When Mo_Si–V_Si defect complex in molybdenum disilicide in I4/mmm, No. 139 is calculated with RPBE (remark: the same calculation in r2SCAN missed its lab check on diffusion in compounds; uses lower magnetic states in which it wasn't relaxed), the basal-plane migration energy is 1.18 eV. When the reaction AlH2(acac)* → AlH(acac)* + H* on Al-terminated NiAl(100) (acac: acetylacetonate) is calculated with rev-vdW-DF2, the breaking Al-H bond distance at the TS is 3.55 angstrom, the magnitude of the imaginary frequency at the transition state in the rigid-slab approximation is 338 1/cm, the net charge on the adsorbate at the saddle point (Bader partitioning) is -2.42 e and the ZPE correction to the forward barrier is -0.05 eV. We ran PBEsol on r²SCAN geometries on Y migration by the vacancy mechanism in Hf in P63/mmc (on Hf's site, paired with a vacancy of Hf) (remark: the same calculation in r2SCAN missed its lab check on differences between solutes) and found that its activation energy of diffusion with equilibrium vacancies is 3.15 eV and its Q at fixed vacancy concentration is 0.80 eV. When a Ga atom (bonded to 4 O; 2.40 Å from the defect) at interstitial H (charge +1; as a hydroxyl; nearest metals Ga at 2.3 Å, Ga at 2.4 Å, Zn at 2.5 Å, Zn at 2.9 Å and Ga at 3.1 Å) in amorphous indium gallium zinc oxide with an atomic ratio of In:Ga:Zn = 1:3:2 is calculated with HSE06 on r²SCAN geometries (remark: such values missed their lab check; a learned potential made the glass; includes a lasting rearrangement of the glass), the ⁷¹Ga quadrupolar coupling constant C_Q is -12.9 MHz.